Computed values

## Ta(HBr)(NH)Br adsorbed on the N termination of epsilon-TaN(10-11)
rev-vdW-DF2 results
nearest surface N distance from adsorbate Ta: 2.10 Å
shortest adsorbate-surface Ta-Ta bond length: 2.73 Å
nearest surface Ta distance from adsorbate Br: 2.74 Å
nearest surface Ta distance from adsorbate N: 2.16 Å
longest intra-adsorbate Ta-Br bond length: 2.68 Å
internal Br-H bond length of the adsorbate: 1.51 Å

## short-circuited SrRuO3/PbTiO3/SrRuO3 (001) capacitor with a tetragonal P4mm film and RuO2-terminated electrodes, film: 17 cation layers, termination: PbO, biaxial strain: -1%, electrodes: SrRuO3 (cubic perovskite) strained to the film, model: abrupt single-domain, layer order: interface to interface in the direction of P
r2SCAN+rVV10 results
remark: not checked against measurements
DOS at the Fermi level in cation layer 7: 4.7e-07 per eV per cation
DOS at the Fermi level in cation layer 8: 5.7e-07 per eV per cation
DOS at the Fermi level in cation layer 9: 1.5e-07 per eV per cation
DOS at the Fermi level in cation layer 10: 1.5e-06 per eV per cation
DOS at the Fermi level in cation layer 11: 1.7e-06 per eV per cation
DOS at the Fermi level in cation layer 12: 4.2e-05 per eV per cation

## free pair of neutral sodium and zirconium atoms, for the lowest-energy unrestricted determinant found
scalar-relativistic r2SCAN results
S² expectation value at an internuclear distance of 0.2 Å: 0.75
S² expectation value at an internuclear distance of 0.25 Å: 0.75
S² expectation value at an internuclear distance of 0.3 Å: 0.75
S² expectation value at an internuclear distance of 0.35 Å: 0.75
S² expectation value at an internuclear distance of 0.4 Å: 0.75
S² expectation value at an internuclear distance of 0.45 Å: 0.76

## amorphous SiO2 with 4.1 OH per nm², F atom (in F3W; bonded to W; accepting an H bond from O; one of 3 alike) of the adsorbed product of the step O-H* + (O)2WF4* → (O)3WF3* + HF (earlier: WF6 binds at O-H and loses F as HF, then the grafted group loses F as HF to another O-H), coverage 0.69 per nm²
HSE06 ΔSCF on r2SCAN+rVV10 geometries results
remark: not checked against measurements; one small patch, and a learned potential made the glass; the surface is metastable, as it has a lower form; the product may have lower forms
F 1s binding energy shift relative to F bonded to W in gas-phase WF6: -1.81 eV